Computed values

Task: estimate the r²SCAN result for CoCrIrMo (Pmmm).
Answer: quadrupole coupling size (Cr) 3.54 MHz, highest NQR line (Cr) 1.79 MHz, field gradient Vzz (Co) -2.11 ×10²¹ V/m², field gradient's asymmetry (Co) 0.96, quadrupole coupling size (Co) 21.4 MHz and highest NQR line (Co) 4.13 MHz

Q: What does r²SCAN give for CNbTa (C2/m)?
A: The resistivity times mean free path along worst axis is 26.1 ×10⁻¹⁶ Ω m².

Task: estimate the r²SCAN result for UNpNiOs (F-43m).
Answer: mean Bader charge (U) 0.63 e, mean Bader charge (Np) 0.64 e, mean Bader charge (Ni) -0.30 e and mean Bader charge (Os) -0.97 e

Q: What does r2SCAN+rVV10 give for AsCsMg (P4/nmm)?
A: The formation energy is -0.9 eV/atom.

Q: What does r2SCAN+rVV10 give for Cu2S4Ta (P-42m)?
A: The mean interband ε2 from 800 to 2500 nm is 3.2.

Task: estimate the r²SCAN result for Sr6InGe2 (Immm).
Answer: mean Bader basin volume (Sr) 26.2 Å³, mean Bader basin volume (In) 69.0 Å³ and mean Bader basin volume (Ge) 45.6 Å³

Task: estimate the r²SCAN result for F6SbTlZn (P3).
Answer: volume 17 Å³/atom

Task: estimate the r2SCAN+U result for Cu3Hf4O12Sr (Im-3).
Answer: highest NQR line (O) 0.754 MHz